Computed values

r²SCAN predicts that hexagonal Ga2SSe (P63mc) has an effective hole mass m_h* along the direction of largest mass of 1.93 mₑ, a separation ΔE between the top valence band and the next lower band at the hole band edge of 0.90 eV, a minimum energy separation to the next conduction band for states near the CBM of 0.25 eV, a minimum energy spacing between the highest and second-highest valence bands near the band edge of 0.78 eV and an average in-plane electron effective mass (r2SCAN) of 0.40 mₑ.

r²SCAN predicts that trigonal iron thiogallate (P-3m1) has a maximum local magnetic moment of 3.44 Bohr magnetons, a volume magnetization μ_0M of 0.00 T and an energy of the lowest non-ferromagnetic order relative to the ferromagnetic state of -9 meV per magnetic atom.

r²SCAN predicts that rhombohedral ClCuO2Sr2 (R-3m) has a computed energy gap of 2.86 eV.

r2SCAN+rVV10, for the best-conducting or the mean polarisation predicts that PdPtBi4 (P4/mmm) has a lowest plasmon excitation energy (polarization-averaged or polarized along the best-conducting direction) of 14.40 eV.